DFT results

| crystal | case | theory | remark | result |
|---|---|---|---|---|
| Y₂O₃ (amorphous) | reaction Y-O + NH3 → Y-NH2 + H-O of one molecule with one Y-O bond, single 2.12 Å bond chosen for low ETS, 5 O around the attacked Y and 4 Y around the leaving O, whose other bonds make 96°, 98° and 160° with this one | r2SCAN+rVV10 | a learned potential made the glass; the attacked bond doesn't fully break | calculated gamma-point energy gap of the simulation cell at the TS geometry 4.20 eV; calculated Γ-point band gap of the product supercell 4.25 eV |
| amorphous Al3O3N | reaction Al-N + HCl → Al-Cl + H-N of one molecule with one Al-N bond, at one 1.89 Å bond picked as typical, with the attacked Al bonded to 2 O and 2 N, and the leaving N to 4 Al at angles of 95°, 105° and 127° to the bond | r2SCAN+rVV10 | a learned potential made the glass; the molecule falls apart with no barrier | calculated Γ-point band gap of the product supercell 3.87 eV |